Task: estimate the r²SCAN result for Zn solute at the Σ5(310)[001] STGB in fcc Al (substituting for Al 1.3 Å from the boundary plane, one solute atom per 1.01 nm²) (remark: this method missed its lab check).
Answer: segregation energy relative to a substitutional site in bulk Al (negative = favorable segregation) -0.19 eV